Calculated properties

GGA-PBEsol gives Bi cluster with 3 atoms on H-covered Si(111), at one H per top Si atom (lowest form found, unreacted with the surface) (remark: the same calculation in r2SCAN+rVV10 missed its lab check; rests on an intact structure that is metastable against reacting with the surface) a binding energy per atom against isolated adatoms (positive if bound) of 1.78 eV and an energy to detach one atom as an isolated adatom of 2.45 eV. r2SCAN+rVV10//rev-vdW-DF2 gives the surface step CH3OH* + F* → CH3O* + HF* on the (111) face of iridium (remark: the same calculation in rev-vdW-DF2 missed its lab check; a lower minimum lies just before the saddle; the top lies below the separated reactants or products) an activation barrier from the separately adsorbed reactants of 0.30 eV.